{"compound": "CuPdLaCa", "space_group": "Amm2", "system": "substitutional Ba on the La site (BaLa), 1 out of 6", "method": "DFT (r2SCAN)", "energy of substitution [eV]": 0.67}
{"compound": "CrFePd5Pt", "space_group": "Amm2", "method": "PBEsol+DMFT", "maximum long-time d-shell magnetic moment in the paramagnetic phase [Bohr magnetons]": 4.062, "largest equal-time local magnetic moment of any d shell [Bohr magnetons]": 4.198}
{"compound": "(100) beta-CrRbCl3 surface", "space_group": "C2/m", "system": "film thickness 12.0 Å", "method": "PET-OMat-S (machine-learned potential)", "remark": "not the ground state", "γ_surf [J m⁻²]": 0.09}
{"compound": "V3Ti3W2Si8", "space_group": "Pmm2", "system": "substitutional Mo on the W site (Mo_W) (next to 6 Si, 2 Ti and 4 W), 1 out of 4", "method": "HSE03", "near-Fermi-level density of states (DOS, window half-width ≈ 0.4 eV) [states/eV per atom]": 0.424}